Relaxed structures from a DFT study of these cases:
- a 2-atom Ag cluster on Mo(110), with half a layer of O in threefold hollows (2×1)
- a single Ag adatom on Mo(110), with half a layer of O in threefold hollows (2×1)
- a 3-atom Ag cluster on Mo(110), with half a layer of O in threefold hollows (2×1)
- a 4-atom Ag cluster on Mo(110), with half a layer of O in threefold hollows (2×1)
- a 5-atom Ag cluster on Mo(110), with half a layer of O in threefold hollows (2×1)
- a 6-atom Ag cluster on Mo(110), with half a layer of O in threefold hollows (2×1)

They can include metastable forms and reference structures, such as a clean host or a free molecule. Learned potentials proposed many of the starting structures, and made any amorphous part.

A slab (Ag5Mo64O8), relaxed in r2SCAN+rVV10 with the first 32 atoms held:
77
Lattice="10.8912 0 0 -3.6304 10.2683 0 0 0 26.3" pbc="T T F"
Mo 0.908 1.284 2
Mo 3.63 1.284 2
Mo 6.353 1.284 2
Mo 9.076 1.284 2
Mo 0 3.851 2
Mo 2.723 3.851 2
Mo 5.446 3.851 2
Mo 8.168 3.851 2
Mo -0.908 6.418 2
Mo 1.815 6.418 2
Mo 4.538 6.418 2
Mo 7.261 6.418 2
Mo -1.815 8.985 2
Mo 0.908 8.985 2
Mo 3.63 8.985 2
Mo 6.353 8.985 2
Mo 0 0 4.223
Mo 2.723 0 4.223
Mo 5.446 0 4.223
Mo 8.168 0 4.223
Mo -0.908 2.567 4.223
Mo 1.815 2.567 4.223
Mo 4.538 2.567 4.223
Mo 7.261 2.567 4.223
Mo -1.815 5.134 4.223
Mo 0.908 5.134 4.223
Mo 3.63 5.134 4.223
Mo 6.353 5.134 4.223
Mo -2.723 7.701 4.223
Mo 0 7.701 4.223
Mo 2.723 7.701 4.223
Mo 5.446 7.701 4.223
Mo 3.615 1.301 6.41
Mo 2.708 3.867 6.41
Mo 8.151 3.867 6.448
Mo 1.793 6.433 6.411
Mo 0.889 8.997 6.41
Mo 0.912 1.301 6.477
Mo 6.351 1.285 6.479
Mo 9.06 1.3 6.451
Mo 5.438 3.847 6.47
Mo 0 3.87 6.466
Mo -0.919 6.43 6.491
Mo 4.527 6.414 6.456
Mo 7.247 6.432 6.458
Mo -1.829 9.006 6.488
Mo 3.629 8.98 6.47
Mo 6.34 9.006 6.456
Mo 5.335 0.085 8.608
Mo 4.451 2.654 8.615
Mo 9.881 2.682 8.635
Mo 3.519 5.214 8.592
Mo 2.599 7.778 8.6
Mo 10.782 0.096 8.68
Mo 1.838 2.546 8.664
Mo 7.291 2.522 8.733
Mo 0.919 5.107 8.676
Mo 6.366 5.08 8.72
Mo 8.966 5.201 8.694
Mo 5.416 7.636 8.682
Mo 0.011 7.671 8.681
Mo 8.053 7.799 8.69
Mo -0.88 10.239 8.665
Mo 4.539 10.217 8.723
O 6.709 0.871 9.842
O 5.83 3.441 9.841
O 0.463 3.494 9.826
O 4.893 5.993 9.817
O -0.464 6.053 9.836
O 3.968 8.546 9.834
O -1.339 8.642 9.841
O 1.451 0.942 9.874
Ag 9.335 1.261 10.987
Ag 7.64 6.302 11.028
Ag 6.427 8.819 10.973
Ag 0.842 0.31 12.041
Ag 7.849 8.104 13.12

A slab (Ag5Mo64O8), relaxed in r2SCAN+rVV10 with the first 32 atoms held:
77
Lattice="10.8912 0 0 -3.6304 10.2683 0 0 0 26.3" pbc="T T F"
Mo 0.908 1.284 2
Mo 3.63 1.284 2
Mo 6.353 1.284 2
Mo 9.076 1.284 2
Mo 0 3.851 2
Mo 2.723 3.851 2
Mo 5.446 3.851 2
Mo 8.168 3.851 2
Mo -0.908 6.418 2
Mo 1.815 6.418 2
Mo 4.538 6.418 2
Mo 7.261 6.418 2
Mo -1.815 8.985 2
Mo 0.908 8.985 2
Mo 3.63 8.985 2
Mo 6.353 8.985 2
Mo 0 0 4.223
Mo 2.723 0 4.223
Mo 5.446 0 4.223
Mo 8.168 0 4.223
Mo -0.908 2.567 4.223
Mo 1.815 2.567 4.223
Mo 4.538 2.567 4.223
Mo 7.261 2.567 4.223
Mo -1.815 5.134 4.223
Mo 0.908 5.134 4.223
Mo 3.63 5.134 4.223
Mo 6.353 5.134 4.223
Mo -2.723 7.701 4.223
Mo 0 7.701 4.223
Mo 2.723 7.701 4.223
Mo 5.446 7.701 4.223
Mo 3.615 1.302 6.41
Mo 2.705 3.863 6.413
Mo 8.149 3.868 6.445
Mo 1.795 6.43 6.409
Mo 0.888 8.999 6.409
Mo 0.908 1.3 6.474
Mo 6.35 1.287 6.479
Mo 9.059 1.3 6.451
Mo 5.439 3.847 6.469
Mo -0.001 3.871 6.466
Mo -0.919 6.431 6.494
Mo 4.524 6.413 6.458
Mo 7.251 6.436 6.464
Mo -1.823 9.004 6.489
Mo 3.63 8.98 6.469
Mo 6.338 9.004 6.453
Mo 5.345 0.083 8.604
Mo 4.445 2.651 8.618
Mo 9.873 2.698 8.625
Mo 3.516 5.215 8.595
Mo 2.601 7.785 8.598
Mo 10.8 0.084 8.667
Mo 1.837 2.535 8.678
Mo 7.289 2.523 8.731
Mo 0.92 5.105 8.677
Mo 6.356 5.077 8.705
Mo 8.968 5.196 8.703
Mo 5.418 7.644 8.687
Mo 0.02 7.666 8.673
Mo 8.042 7.806 8.709
Mo -0.883 10.246 8.661
Mo 4.546 10.223 8.734
O 1.386 0.922 9.832
O 6.703 0.877 9.839
O 5.825 3.443 9.836
O 0.455 3.486 9.824
O 4.899 5.99 9.82
O -0.458 6.054 9.842
O 3.97 8.545 9.841
O -1.263 8.653 9.881
Ag 9.406 1.302 10.995
Ag 7.542 6.292 11.011
Ag 6.382 8.883 10.98
Ag -2.112 8.534 12.062
Ag 10.683 0.074 13.119

A slab (Ag5Mo64O8), relaxed in RPBE with the first 32 atoms held:
77
Lattice="10.8912 0 0 -3.6304 10.2683 0 0 0 26.3" pbc="T T F"
Mo 0.908 1.284 2
Mo 3.63 1.284 2
Mo 6.353 1.284 2
Mo 9.076 1.284 2
Mo 0 3.851 2
Mo 2.723 3.851 2
Mo 5.446 3.851 2
Mo 8.168 3.851 2
Mo -0.908 6.418 2
Mo 1.815 6.418 2
Mo 4.538 6.418 2
Mo 7.261 6.418 2
Mo -1.815 8.985 2
Mo 0.908 8.985 2
Mo 3.63 8.985 2
Mo 6.353 8.985 2
Mo 0 0 4.223
Mo 2.723 0 4.223
Mo 5.446 0 4.223
Mo 8.168 0 4.223
Mo -0.908 2.567 4.223
Mo 1.815 2.567 4.223
Mo 4.538 2.567 4.223
Mo 7.261 2.567 4.223
Mo -1.815 5.134 4.223
Mo 0.908 5.134 4.223
Mo 3.63 5.134 4.223
Mo 6.353 5.134 4.223
Mo -2.723 7.701 4.223
Mo 0 7.701 4.223
Mo 2.723 7.701 4.223
Mo 5.446 7.701 4.223
Mo 0.906 1.285 6.491
Mo 3.622 1.308 6.484
Mo 6.349 1.291 6.534
Mo 9.055 1.289 6.468
Mo 0 3.86 6.501
Mo 2.712 3.869 6.47
Mo 5.444 3.857 6.538
Mo 8.15 3.871 6.469
Mo -0.92 6.424 6.531
Mo 1.799 6.43 6.461
Mo 4.538 6.427 6.506
Mo 7.237 6.439 6.475
Mo -1.826 8.994 6.512
Mo 0.89 8.997 6.464
Mo 3.616 8.987 6.525
Mo 6.333 9.004 6.483
Mo 5.33 0.097 8.739
Mo 10.754 0.089 8.733
Mo 1.785 2.551 8.724
Mo 9.853 2.655 8.686
Mo 3.52 5.231 8.714
Mo 8.962 5.228 8.712
Mo 2.602 7.79 8.692
Mo 8.062 7.785 8.731
Mo -0.897 10.241 8.748
Mo 7.266 2.55 8.781
Mo 4.418 2.668 8.79
Mo 0.916 5.114 8.769
Mo 6.349 5.115 8.772
Mo 0.006 7.675 8.759
Mo 5.431 7.667 8.796
Mo 4.522 10.243 8.804
O 1.352 0.912 9.891
O 0.371 3.487 9.913
O -0.505 6.047 9.929
O -1.378 8.593 9.939
O 3.967 8.585 9.945
O 6.754 0.915 9.968
O 5.93 3.512 9.97
O 4.944 6.033 9.962
Ag 2.949 3.617 11.219
Ag 6.819 8.829 11.188
Ag 3.974 0.996 11.26
Ag 9.593 1.233 11.268
Ag 1.424 1.503 12.574

A slab (Ag5Mo64O8), relaxed in PBEsol with the first 32 atoms held:
77
Lattice="10.8912 0 0 -3.6304 10.2683 0 0 0 26.3" pbc="T T F"
Mo 0.908 1.284 2
Mo 3.63 1.284 2
Mo 6.353 1.284 2
Mo 9.076 1.284 2
Mo 0 3.851 2
Mo 2.723 3.851 2
Mo 5.446 3.851 2
Mo 8.168 3.851 2
Mo -0.908 6.418 2
Mo 1.815 6.418 2
Mo 4.538 6.418 2
Mo 7.261 6.418 2
Mo -1.815 8.985 2
Mo 0.908 8.985 2
Mo 3.63 8.985 2
Mo 6.353 8.985 2
Mo 0 0 4.223
Mo 2.723 0 4.223
Mo 5.446 0 4.223
Mo 8.168 0 4.223
Mo -0.908 2.567 4.223
Mo 1.815 2.567 4.223
Mo 4.538 2.567 4.223
Mo 7.261 2.567 4.223
Mo -1.815 5.134 4.223
Mo 0.908 5.134 4.223
Mo 3.63 5.134 4.223
Mo 6.353 5.134 4.223
Mo -2.723 7.701 4.223
Mo 0 7.701 4.223
Mo 2.723 7.701 4.223
Mo 5.446 7.701 4.223
Mo 0.903 1.289 6.414
Mo 3.627 1.307 6.423
Mo 9.051 1.293 6.404
Mo -0.001 3.866 6.436
Mo 2.712 3.873 6.41
Mo 8.15 3.872 6.409
Mo 1.8 6.433 6.404
Mo 4.537 6.431 6.436
Mo 7.239 6.438 6.415
Mo -1.829 8.992 6.442
Mo 0.893 8.996 6.405
Mo 6.333 9.002 6.418
Mo 6.347 1.293 6.47
Mo 5.443 3.861 6.466
Mo -0.921 6.426 6.464
Mo 3.613 8.99 6.458
Mo 5.341 0.097 8.63
Mo 10.757 0.096 8.582
Mo 1.776 2.552 8.591
Mo 9.861 2.67 8.567
Mo 6.349 5.111 8.649
Mo 3.533 5.247 8.593
Mo 8.974 5.228 8.601
Mo 0.009 7.671 8.64
Mo 2.611 7.796 8.581
Mo 8.073 7.78 8.612
Mo -0.897 10.228 8.617
Mo 7.266 2.546 8.666
Mo 4.43 2.681 8.658
Mo 0.923 5.118 8.653
Mo 5.428 7.664 8.667
Mo 4.516 10.241 8.678
O 1.355 0.891 9.715
O 6.759 0.914 9.816
O 0.384 3.489 9.761
O 5.927 3.504 9.812
O -0.498 6.045 9.774
O 4.96 6.032 9.805
O -1.377 8.588 9.781
O 3.99 8.584 9.791
Ag 2.933 3.638 10.913
Ag 6.8 8.887 10.894
Ag 3.918 1.085 10.953
Ag 9.595 1.212 10.96
Ag 1.365 1.597 12.025

A slab (Ag5Mo64O8), relaxed in RPBE with the first 32 atoms held:
77
Lattice="10.8912 0 0 -3.6304 10.2683 0 0 0 26.3" pbc="T T F"
Mo 0.908 1.284 2
Mo 3.63 1.284 2
Mo 6.353 1.284 2
Mo 9.076 1.284 2
Mo 0 3.851 2
Mo 2.723 3.851 2
Mo 5.446 3.851 2
Mo 8.168 3.851 2
Mo -0.908 6.418 2
Mo 1.815 6.418 2
Mo 4.538 6.418 2
Mo 7.261 6.418 2
Mo -1.815 8.985 2
Mo 0.908 8.985 2
Mo 3.63 8.985 2
Mo 6.353 8.985 2
Mo 0 0 4.223
Mo 2.723 0 4.223
Mo 5.446 0 4.223
Mo 8.168 0 4.223
Mo -0.908 2.567 4.223
Mo 1.815 2.567 4.223
Mo 4.538 2.567 4.223
Mo 7.261 2.567 4.223
Mo -1.815 5.134 4.223
Mo 0.908 5.134 4.223
Mo 3.63 5.134 4.223
Mo 6.353 5.134 4.223
Mo -2.723 7.701 4.223
Mo 0 7.701 4.223
Mo 2.723 7.701 4.223
Mo 5.446 7.701 4.223
Mo 3.61 1.3 6.448
Mo 2.704 3.867 6.446
Mo 1.795 6.433 6.445
Mo 0.886 8.998 6.445
Mo 0.91 1.298 6.516
Mo 6.352 1.286 6.523
Mo 9.058 1.296 6.495
Mo -0.002 3.865 6.508
Mo 5.439 3.851 6.514
Mo 8.147 3.868 6.49
Mo -0.918 6.429 6.532
Mo 4.53 6.418 6.509
Mo 7.244 6.436 6.508
Mo -1.83 9 6.538
Mo 3.632 8.984 6.518
Mo 6.338 9.002 6.507
Mo 5.331 0.088 8.673
Mo 1.825 2.544 8.744
Mo 4.436 2.666 8.683
Mo 9.87 2.674 8.715
Mo 0.911 5.106 8.745
Mo 3.516 5.227 8.668
Mo 0.007 7.675 8.745
Mo 2.602 7.789 8.668
Mo -0.894 10.241 8.748
Mo 10.786 0.1 8.761
Mo 7.27 2.54 8.81
Mo 6.348 5.102 8.803
Mo 8.965 5.211 8.763
Mo 5.427 7.673 8.804
Mo 8.051 7.781 8.803
Mo 4.533 10.243 8.823
O 1.401 0.939 9.94
O 6.674 0.891 9.941
O 0.449 3.492 9.93
O 5.813 3.454 9.949
O 4.876 6.009 9.936
O -0.447 6.056 9.94
O 3.951 8.577 9.937
O -1.319 8.647 9.951
Ag 9.378 1.258 11.195
Ag 7.657 6.169 11.225
Ag 6.709 8.857 11.226
Ag 7.082 7.507 13.626
Ag 6.263 10.203 13.629

A slab (Ag5Mo64O8), relaxed in PBEsol with the first 32 atoms held:
77
Lattice="10.8912 0 0 -3.6304 10.2683 0 0 0 26.3" pbc="T T F"
Mo 0.908 1.284 2
Mo 3.63 1.284 2
Mo 6.353 1.284 2
Mo 9.076 1.284 2
Mo 0 3.851 2
Mo 2.723 3.851 2
Mo 5.446 3.851 2
Mo 8.168 3.851 2
Mo -0.908 6.418 2
Mo 1.815 6.418 2
Mo 4.538 6.418 2
Mo 7.261 6.418 2
Mo -1.815 8.985 2
Mo 0.908 8.985 2
Mo 3.63 8.985 2
Mo 6.353 8.985 2
Mo 0 0 4.223
Mo 2.723 0 4.223
Mo 5.446 0 4.223
Mo 8.168 0 4.223
Mo -0.908 2.567 4.223
Mo 1.815 2.567 4.223
Mo 4.538 2.567 4.223
Mo 7.261 2.567 4.223
Mo -1.815 5.134 4.223
Mo 0.908 5.134 4.223
Mo 3.63 5.134 4.223
Mo 6.353 5.134 4.223
Mo -2.723 7.701 4.223
Mo 0 7.701 4.223
Mo 2.723 7.701 4.223
Mo 5.446 7.701 4.223
Mo 3.612 1.302 6.39
Mo 9.059 1.3 6.435
Mo 5.438 3.847 6.446
Mo -0.003 3.872 6.44
Mo 2.705 3.868 6.388
Mo 8.149 3.868 6.431
Mo 1.79 6.433 6.386
Mo 4.524 6.412 6.431
Mo 7.245 6.432 6.442
Mo 0.885 8.999 6.389
Mo 3.629 8.981 6.447
Mo 6.337 9.006 6.439
Mo 0.909 1.302 6.453
Mo 6.351 1.286 6.457
Mo -0.923 6.431 6.467
Mo -1.835 9.007 6.465
Mo 3.522 5.224 8.548
Mo 5.336 0.093 8.564
Mo 10.794 0.116 8.64
Mo 1.826 2.55 8.618
Mo 4.452 2.663 8.569
Mo 9.887 2.7 8.598
Mo 0.909 5.114 8.625
Mo 5.398 7.638 8.643
Mo 0.001 7.678 8.63
Mo 2.598 7.783 8.554
Mo -0.891 10.246 8.622
Mo 7.281 2.524 8.691
Mo 6.351 5.082 8.679
Mo 8.972 5.21 8.659
Mo 8.059 7.806 8.65
Mo 4.525 10.215 8.684
O 1.464 0.947 9.837
O 6.708 0.868 9.796
O 5.837 3.437 9.796
O 0.479 3.504 9.78
O 4.895 5.987 9.776
O -0.451 6.057 9.787
O 3.963 8.543 9.789
O -1.329 8.645 9.791
Ag 9.345 1.259 10.907
Ag 6.462 8.832 10.883
Ag 7.629 6.315 10.96
Ag 0.793 0.331 12.021
Ag 7.807 8.108 13.053

A slab (Ag6Mo64O8), relaxed in r2SCAN+rVV10 with the first 32 atoms held:
78
Lattice="10.8912 0 0 -3.6304 10.2683 0 0 0 26.3" pbc="T T F"
Mo 0.908 1.284 2
Mo 3.63 1.284 2
Mo 6.353 1.284 2
Mo 9.076 1.284 2
Mo 0 3.851 2
Mo 2.723 3.851 2
Mo 5.446 3.851 2
Mo 8.168 3.851 2
Mo -0.908 6.418 2
Mo 1.815 6.418 2
Mo 4.538 6.418 2
Mo 7.261 6.418 2
Mo -1.815 8.985 2
Mo 0.908 8.985 2
Mo 3.63 8.985 2
Mo 6.353 8.985 2
Mo 0 0 4.223
Mo 2.723 0 4.223
Mo 5.446 0 4.223
Mo 8.168 0 4.223
Mo -0.908 2.567 4.223
Mo 1.815 2.567 4.223
Mo 4.538 2.567 4.223
Mo 7.261 2.567 4.223
Mo -1.815 5.134 4.223
Mo 0.908 5.134 4.223
Mo 3.63 5.134 4.223
Mo 6.353 5.134 4.223
Mo -2.723 7.701 4.223
Mo 0 7.701 4.223
Mo 2.723 7.701 4.223
Mo 5.446 7.701 4.223
Mo 0.91 1.291 6.437
Mo 3.63 1.3 6.442
Mo 9.053 1.293 6.416
Mo -0.005 3.857 6.443
Mo 2.714 3.878 6.438
Mo 8.147 3.865 6.417
Mo 1.804 6.43 6.441
Mo 7.243 6.436 6.428
Mo 0.894 8.992 6.422
Mo 6.338 9.008 6.433
Mo 6.346 1.291 6.494
Mo 5.435 3.864 6.493
Mo -0.919 6.421 6.483
Mo 4.54 6.43 6.473
Mo -1.824 8.986 6.467
Mo 3.625 8.995 6.463
Mo 10.751 0.085 8.623
Mo 1.789 2.55 8.628
Mo 9.858 2.664 8.587
Mo 8.959 5.223 8.624
Mo 2.608 7.824 8.613
Mo 5.342 0.071 8.679
Mo 7.28 2.535 8.707
Mo 4.421 2.676 8.704
Mo 0.9 5.095 8.708
Mo 6.362 5.101 8.687
Mo 3.531 5.204 8.695
Mo 0.026 7.667 8.709
Mo 5.449 7.661 8.703
Mo 8.074 7.782 8.653
Mo -0.88 10.22 8.656
Mo 4.522 10.233 8.708
O 1.361 0.891 9.743
O 0.371 3.437 9.817
O -0.561 6.023 9.83
O -1.386 8.592 9.839
O 4.031 8.593 9.845
O 6.748 0.906 9.865
O 5.925 3.494 9.858
O 5.003 6.038 9.858
Ag 2.151 6.273 10.941
Ag 3.923 1.06 11.044
Ag 9.529 1.228 11.014
Ag 6.872 8.944 11.012
Ag 2.891 3.594 11.096
Ag 1.29 1.433 12.086

A slab (Ag6Mo64O8), relaxed in r2SCAN+rVV10 with the first 32 atoms held:
78
Lattice="10.8912 0 0 -3.6304 10.2683 0 0 0 26.3" pbc="T T F"
Mo 0.908 1.284 2
Mo 3.63 1.284 2
Mo 6.353 1.284 2
Mo 9.076 1.284 2
Mo 0 3.851 2
Mo 2.723 3.851 2
Mo 5.446 3.851 2
Mo 8.168 3.851 2
Mo -0.908 6.418 2
Mo 1.815 6.418 2
Mo 4.538 6.418 2
Mo 7.261 6.418 2
Mo -1.815 8.985 2
Mo 0.908 8.985 2
Mo 3.63 8.985 2
Mo 6.353 8.985 2
Mo 0 0 4.223
Mo 2.723 0 4.223
Mo 5.446 0 4.223
Mo 8.168 0 4.223
Mo -0.908 2.567 4.223
Mo 1.815 2.567 4.223
Mo 4.538 2.567 4.223
Mo 7.261 2.567 4.223
Mo -1.815 5.134 4.223
Mo 0.908 5.134 4.223
Mo 3.63 5.134 4.223
Mo 6.353 5.134 4.223
Mo -2.723 7.701 4.223
Mo 0 7.701 4.223
Mo 2.723 7.701 4.223
Mo 5.446 7.701 4.223
Mo 3.621 1.301 6.422
Mo 9.064 1.304 6.446
Mo 2.709 3.869 6.419
Mo 8.148 3.87 6.431
Mo 1.802 6.431 6.419
Mo 7.246 6.433 6.444
Mo -1.826 8.996 6.445
Mo 0.904 9.002 6.433
Mo 6.331 8.999 6.434
Mo 0.906 1.295 6.468
Mo 6.354 1.293 6.485
Mo 0.002 3.867 6.468
Mo 5.448 3.86 6.46
Mo -0.918 6.424 6.47
Mo 4.525 6.421 6.48
Mo 3.623 8.986 6.481
Mo 4.445 2.673 8.62
Mo 9.873 2.697 8.627
Mo 3.516 5.222 8.624
Mo 8.019 7.802 8.627
Mo -0.925 10.246 8.632
Mo 5.326 0.108 8.685
Mo 10.772 0.057 8.677
Mo 1.842 2.544 8.685
Mo 7.272 2.536 8.717
Mo 0.923 5.101 8.681
Mo 6.35 5.081 8.713
Mo 8.978 5.182 8.671
Mo 0.015 7.646 8.66
Mo 5.429 7.663 8.72
Mo 2.605 7.787 8.656
Mo 4.522 10.229 8.711
O 1.347 0.92 9.818
O 0.452 3.484 9.832
O -0.487 6.02 9.835
O 4.895 6.008 9.833
O -1.374 8.585 9.771
O 6.78 0.911 9.869
O 5.852 3.457 9.862
O 4.018 8.579 9.866
Ag 3.864 1.103 10.995
Ag 9.453 1.151 10.953
Ag 7.709 6.295 10.974
Ag 1.189 8.796 11.034
Ag 6.841 8.878 11.137
Ag -1.399 9.371 12.075

A slab (Ag6Mo64O8), relaxed in r2SCAN+rVV10 with the first 32 atoms held:
78
Lattice="10.8912 0 0 -3.6304 10.2683 0 0 0 26.3" pbc="T T F"
Mo 0.908 1.284 2
Mo 3.63 1.284 2
Mo 6.353 1.284 2
Mo 9.076 1.284 2
Mo 0 3.851 2
Mo 2.723 3.851 2
Mo 5.446 3.851 2
Mo 8.168 3.851 2
Mo -0.908 6.418 2
Mo 1.815 6.418 2
Mo 4.538 6.418 2
Mo 7.261 6.418 2
Mo -1.815 8.985 2
Mo 0.908 8.985 2
Mo 3.63 8.985 2
Mo 6.353 8.985 2
Mo 0 0 4.223
Mo 2.723 0 4.223
Mo 5.446 0 4.223
Mo 8.168 0 4.223
Mo -0.908 2.567 4.223
Mo 1.815 2.567 4.223
Mo 4.538 2.567 4.223
Mo 7.261 2.567 4.223
Mo -1.815 5.134 4.223
Mo 0.908 5.134 4.223
Mo 3.63 5.134 4.223
Mo 6.353 5.134 4.223
Mo -2.723 7.701 4.223
Mo 0 7.701 4.223
Mo 2.723 7.701 4.223
Mo 5.446 7.701 4.223
Mo 3.611 1.296 6.425
Mo 9.068 1.304 6.441
Mo 2.708 3.871 6.431
Mo 8.156 3.874 6.425
Mo 1.797 6.433 6.432
Mo 7.244 6.432 6.429
Mo 0.893 9.004 6.437
Mo 6.335 8.996 6.429
Mo 0.9 1.291 6.49
Mo 6.346 1.286 6.451
Mo 0 3.859 6.483
Mo 5.447 3.867 6.46
Mo -0.903 6.429 6.457
Mo 4.527 6.424 6.49
Mo -1.83 8.987 6.476
Mo 3.614 8.989 6.469
Mo 5.304 0.092 8.649
Mo 7.239 2.551 8.637
Mo 4.423 2.663 8.611
Mo 3.522 5.22 8.649
Mo 8.974 5.229 8.636
Mo 8.046 7.78 8.62
Mo 10.769 0.084 8.679
Mo 1.839 2.532 8.717
Mo 9.886 2.674 8.671
Mo 0.92 5.1 8.699
Mo 6.375 5.111 8.71
Mo -0.008 7.646 8.697
Mo 5.454 7.669 8.697
Mo 2.614 7.776 8.659
Mo -0.94 10.22 8.689
Mo 4.548 10.224 8.669
O 6.819 0.923 9.789
O 5.829 3.474 9.822
O -0.495 6.026 9.849
O 4.936 6.043 9.831
O -1.453 8.572 9.827
O 4.044 8.592 9.84
O 1.306 0.888 9.867
O 0.471 3.487 9.856
Ag 9.345 1.054 11.014
Ag 3.9 1.196 10.99
Ag 8.401 3.683 10.966
Ag 1.258 8.875 11.007
Ag 6.363 0.68 12.108
Ag 8.274 2.168 13.234

A slab (Ag6Mo64O8), relaxed in r2SCAN+rVV10 with the first 32 atoms held:
78
Lattice="10.8912 0 0 -3.6304 10.2683 0 0 0 26.3" pbc="T T F"
Mo 0.908 1.284 2
Mo 3.63 1.284 2
Mo 6.353 1.284 2
Mo 9.076 1.284 2
Mo 0 3.851 2
Mo 2.723 3.851 2
Mo 5.446 3.851 2
Mo 8.168 3.851 2
Mo -0.908 6.418 2
Mo 1.815 6.418 2
Mo 4.538 6.418 2
Mo 7.261 6.418 2
Mo -1.815 8.985 2
Mo 0.908 8.985 2
Mo 3.63 8.985 2
Mo 6.353 8.985 2
Mo 0 0 4.223
Mo 2.723 0 4.223
Mo 5.446 0 4.223
Mo 8.168 0 4.223
Mo -0.908 2.567 4.223
Mo 1.815 2.567 4.223
Mo 4.538 2.567 4.223
Mo 7.261 2.567 4.223
Mo -1.815 5.134 4.223
Mo 0.908 5.134 4.223
Mo 3.63 5.134 4.223
Mo 6.353 5.134 4.223
Mo -2.723 7.701 4.223
Mo 0 7.701 4.223
Mo 2.723 7.701 4.223
Mo 5.446 7.701 4.223
Mo 3.611 1.298 6.436
Mo 9.057 1.295 6.426
Mo 2.7 3.862 6.424
Mo 8.162 3.872 6.446
Mo 1.797 6.438 6.429
Mo 7.248 6.433 6.429
Mo 0.889 9.005 6.434
Mo 6.335 9.002 6.423
Mo 0.891 1.286 6.477
Mo 6.346 1.289 6.47
Mo -0.006 3.86 6.492
Mo 5.44 3.857 6.453
Mo -0.905 6.425 6.487
Mo 4.546 6.433 6.456
Mo -1.817 8.996 6.457
Mo 3.62 8.992 6.488
Mo 10.774 0.087 8.625
Mo 4.407 2.652 8.612
Mo 3.51 5.244 8.604
Mo 2.619 7.781 8.643
Mo 8.068 7.808 8.612
Mo 5.337 0.075 8.659
Mo 1.798 2.522 8.709
Mo 7.275 2.522 8.679
Mo 9.878 2.639 8.663
Mo 0.93 5.102 8.717
Mo 6.337 5.112 8.661
Mo 8.966 5.236 8.698
Mo 0.008 7.666 8.7
Mo 5.465 7.666 8.706
Mo -0.909 10.22 8.718
Mo 4.548 10.23 8.695
O 1.261 0.878 9.839
O 6.774 0.89 9.837
O 5.859 3.446 9.788
O 4.92 6.031 9.837
O -1.407 8.584 9.848
O 4.031 8.608 9.826
O 0.387 3.462 9.863
O -0.427 6.063 9.864
Ag 4.042 1.156 10.988
Ag 8.537 3.675 11.035
Ag 3.127 3.785 10.983
Ag 7.576 6.271 11.001
Ag 6.003 4.252 12.05
Ag 4.174 2.704 13.237

A slab (Ag6Mo64O8), relaxed in RPBE with the first 32 atoms held:
78
Lattice="10.8912 0 0 -3.6304 10.2683 0 0 0 26.3" pbc="T T F"
Mo 0.908 1.284 2
Mo 3.63 1.284 2
Mo 6.353 1.284 2
Mo 9.076 1.284 2
Mo 0 3.851 2
Mo 2.723 3.851 2
Mo 5.446 3.851 2
Mo 8.168 3.851 2
Mo -0.908 6.418 2
Mo 1.815 6.418 2
Mo 4.538 6.418 2
Mo 7.261 6.418 2
Mo -1.815 8.985 2
Mo 0.908 8.985 2
Mo 3.63 8.985 2
Mo 6.353 8.985 2
Mo 0 0 4.223
Mo 2.723 0 4.223
Mo 5.446 0 4.223
Mo 8.168 0 4.223
Mo -0.908 2.567 4.223
Mo 1.815 2.567 4.223
Mo 4.538 2.567 4.223
Mo 7.261 2.567 4.223
Mo -1.815 5.134 4.223
Mo 0.908 5.134 4.223
Mo 3.63 5.134 4.223
Mo 6.353 5.134 4.223
Mo -2.723 7.701 4.223
Mo 0 7.701 4.223
Mo 2.723 7.701 4.223
Mo 5.446 7.701 4.223
Mo 0.909 1.289 6.489
Mo 3.624 1.305 6.487
Mo 6.346 1.289 6.536
Mo 9.055 1.29 6.459
Mo -0.004 3.856 6.489
Mo 2.713 3.879 6.485
Mo 5.434 3.863 6.541
Mo 8.147 3.864 6.455
Mo -0.918 6.421 6.523
Mo 1.803 6.428 6.484
Mo 4.539 6.427 6.52
Mo 7.238 6.439 6.466
Mo -1.823 8.989 6.51
Mo 0.891 8.994 6.466
Mo 3.625 8.993 6.507
Mo 6.335 9.008 6.473
Mo 5.334 0.082 8.749
Mo 10.755 0.083 8.722
Mo 1.783 2.554 8.722
Mo 9.852 2.661 8.669
Mo 8.95 5.227 8.689
Mo 2.602 7.819 8.693
Mo 8.066 7.793 8.722
Mo -0.897 10.237 8.742
Mo 7.266 2.542 8.774
Mo 4.415 2.673 8.798
Mo 0.89 5.104 8.793
Mo 6.352 5.11 8.76
Mo 3.521 5.204 8.793
Mo 0.011 7.673 8.78
Mo 5.437 7.671 8.781
Mo 4.518 10.24 8.788
O 1.354 0.91 9.875
O 0.355 3.449 9.923
O -0.578 6.025 9.934
O -1.378 8.594 9.946
O 6.752 0.91 9.966
O 5.937 3.505 9.97
O 5.015 6.048 9.973
O 4.023 8.601 9.954
Ag 2.15 6.288 11.136
Ag 9.575 1.225 11.241
Ag 6.905 8.879 11.218
Ag 3.942 0.958 11.258
Ag 2.93 3.558 11.317
Ag 1.353 1.337 12.561
